DFT results

elementary step Si₃H₈(ads) → SiH₃SiHSiH₃(ads) + H(ads) on CO-precovered (5.7 nm⁻²) δ-Ni₂Si(100) with Ni termination, indexed in the b < a < c setting, 1.05 nm² surface supercell by harmonic transition-state theory on optB88-vdW//rev-vdW-DF2 (remark: the same calculation in rev-vdW-DF2 missed its lab check on clean surfaces' barriers) → log10 of the reactive sticking probability at 300 °C, assuming no blocking by the layer 0.0
surface reaction H₂O₂(ads) → 2 OH(ads) on Ir(111) with 1.9 EtCp per nm² coadsorbed, 1.61 nm² surface supercell by harmonic transition-state theory on RPBE//rev-vdW-DF2 (remark: any barrier to entering the layer is left out) → log10 of the reactive sticking probability at 300 °C, assuming no blocking by the layer -5.1
SiH₂I₂* → SiHI₂* + H* step on Si-terminated CoSi₂(111) at a PF₃ precoverage of 1.8 nm⁻², 1.12 nm² surface supercell by harmonic transition-state theory on r2SCAN+rVV10//rev-vdW-DF2 (remark: the same calculation in rev-vdW-DF2 missed its lab check on clean surfaces' barriers; any barrier to entering the layer is left out) → log10 of the reactive sticking probability at 300 °C, assuming no blocking by the layer -2.3
reaction Al(CH3)2Cl* → Al(CH3)2* + Cl* on Al-terminated γ-TiAl(110) precovered with 6.6 I per nm², 1.37 nm² surface supercell by harmonic transition-state theory on r2SCAN+rVV10//rev-vdW-DF2 (remark: the same calculation in rev-vdW-DF2 missed its lab check on clean surfaces' barriers; the surface itself rearranges; the layer rearranges into a higher form than its reference, and a lower one may exist; may include a further rebuilding of the surface; any barrier to entering the layer is left out; the slab's lower magnetic state isn't used; may be too fast, as any rise to the separated fragments isn't counted) → log10 of the reactive sticking probability at 300 °C, assuming no blocking by the layer -5.1
the reaction MoO2Cl2* → MoO2Cl* + Cl* on Si-terminated Mo3Si(110) precovered with 14.8 H per nm², 1.35 nm² cell by harmonic transition-state theory on optB88-vdW//rev-vdW-DF2 (remark: the same calculation in rev-vdW-DF2 missed its lab check on clean surfaces' barriers; the layer rearranges into a higher form than its reference, and a lower one may exist; may be too fast, as any rise to the separated fragments isn't counted) → log10 of the reactive sticking probability at 300 °C, assuming no blocking by the layer 0.0
the reaction Ni(iPr-amd)2* → Ni(CH3CH(CH2)NC(CH3)NCH(CH3)CH3)(iPr-amd)* + H* on Al/Ni-terminated NiAl(110) precovered with 8.5 H per nm², 1.64 nm² cell, iPr-amd: N,N'-diisopropylacetamidinate by harmonic transition-state theory on rev-vdW-DF2 (remark: this method missed its lab check on clean surfaces' barriers; the barrier may be too low, as DFT didn't follow the whole path; any barrier to entering the layer is left out; may be too fast, as any rise to the separated fragments isn't counted) → log10 of the reactive sticking probability at 300 °C, assuming no blocking by the layer -4.9
CH₃CH(CH₃)OH* → CH₃C(CH₃)OH* + H* on Mo(110) precovered with 3.6 PF₃/nm², 1.12 nm² surface supercell by harmonic transition-state theory on optB88-vdW//rev-vdW-DF2 (remark: the same calculation in rev-vdW-DF2 missed its lab check on clean surfaces' barriers; any barrier to entering the layer is left out; may be too fast, as any rise to the separated fragments isn't counted) → log10 of the reactive sticking probability at 300 °C, assuming no blocking by the layer -0.6
the reaction CH3CH(CH3)OH* → CH3CH(CH3)O* + H* on Rh(111) precovered with 1.9 acac per nm², 1.57 nm² cell, acac: acetylacetonate by harmonic transition-state theory on rev-vdW-DF2 (remark: this method missed its lab check on clean surfaces' barriers; the barrier may be too high, as the path starts above the reactants' lowest state; any barrier to entering the layer is left out; may be too fast, as any rise to the separated fragments isn't counted) → log10 of the reactive sticking probability at 300 °C, assuming no blocking by the layer -3.2
the reaction CH3CH(CH3)OH* → CH3CH(CH3)O* + H* on Ru(0001) precovered with 2.9 PF3 per nm², 1.02 nm² cell by harmonic transition-state theory on rev-vdW-DF2 (remark: this method missed its lab check on clean surfaces' barriers; any barrier to entering the layer is left out; may be too fast, as any rise to the separated fragments isn't counted) → log10 of the reactive sticking probability at 300 °C, assuming no blocking by the layer -0.2
reaction NiCp(NO)* → Ni(NO)* + (Cp)* on Ni/Si-terminated NiSi(111) precovered with 4.3 I per nm², 1.16 nm² surface supercell by harmonic transition-state theory on RPBE//rev-vdW-DF2 (remark: the saddle has no imaginary mode on a rigid slab; the layer rearranges into a higher form than its reference, and a lower one may exist; DFT didn't follow the whole path; the saddle is mainly another motion than the bond's breaking; may be too fast, as any rise to the separated fragments isn't counted; further bonds break past the saddle) → log10 of the reactive sticking probability at 300 °C, assuming no blocking by the layer -23.0
SiH₃N(CH₃)₂* → SiH₂N(CH₃)₂* + H* step on Si-terminated NiSi₂(111) at a CH₂CHCH₂ precoverage of 5.2 nm⁻², 1.15 nm² surface supercell by harmonic transition-state theory on r2SCAN+rVV10//rev-vdW-DF2 (remark: the same calculation in rev-vdW-DF2 missed its lab check on clean surfaces' barriers; the layer has a lower arrangement that the search missed; the surface itself rearranges; the search may have missed a lower arrangement of the layer; the barrier may be too low, as DFT didn't follow the whole path; may be too fast, as any rise to the separated fragments isn't counted) → log10 of the reactive sticking probability at 300 °C, assuming no blocking by the layer -18.1
reaction Si2H6* → 2 SiH3* on Si-terminated IrSi(011) (axes b < a < c) precovered with 5.1 F per nm², 1.57 nm² surface supercell by harmonic transition-state theory on RPBE//rev-vdW-DF2 (remark: any barrier to entering the layer is left out; only an estimate, as no saddle converged; further bonds break past the saddle) → log10 of the reactive sticking probability at 300 °C, assuming no blocking by the layer -10.8